Calculated properties

PdPt$_2$IrSi$_4$ (#6), neutral palladium-site vacancy (VPd), (001) biaxial strain ε = +2% (indexed on the ordered crystal's axes), 32 atoms per cell, elemental reference states by DFT-LDA (remark: doubtful: it includes the strain energy of another functional's geometry) → ΔE$_f$ 2.69 eV
Co$_2$MoTiSi$_2$(100) surface (#31), 5.4 Å thick film by DFT (PBE) → DOS within ~0.2 eV of E$_F$ 1.163 states/eV per atom
RbK2AuO (P4/mmm) by DFT (PBEsol) → bulk modulus K 21 GPa
In$_2$SeS (#160), sheet, 3-layer-thick film by PBE+D3(BJ) (remark: doubtful) → CBM depth below vacuum 5.04 eV